Simulation summary

Compound & Symmetry & Method & Formation energy [eV/atom] \\
\hline
Li3Pd2 & #166 & r2SCAN & -0.35 \\
Ga7Ge2Sb9H2 & #38 & r2SCAN & -0.11 \\
Ba2BeCl6 & #225 & r2SCAN+rVV10 & -2.49 \\
CuInSi4As4 & #13 & HSE06 & -0.08 \\